Ba7In3O2 [I4/mmm] was studied in r2SCAN+rVV10, where its volume equals 35 Å^3/atom.